Computed values

H-decorated O vacancy near the interface of amorphous SiO2 on amorphous InGaZnO4, in the amorphous InGaZnO4, 2.2 Å away from interface 1 / HSE06 (remark: one site in one model; a lower structure may be missing; the passivant doesn't stay bonded at the defect; includes a wider rearrangement of the stack; its depth differs with its charge; not checked against measurements) / energy change on passivation, atoms exchanged with H2 molecules, Fermi level at midgap of amorphous InGaZnO4 (negative if exothermic): -2.15 eV